- Ni<sub>4</sub>Yb<sub>2</sub>As<sub>3</sub>P (Amm2): DFT (LDA) (remark: doubtful: it includes the strain energy of another functional's geometry) YbNi<sub>2</sub>P<sub>2</sub>–YbNi<sub>2</sub>As<sub>2</sub> mixing energy (I4/mmm endmembers as reference) 1.399 meV/atom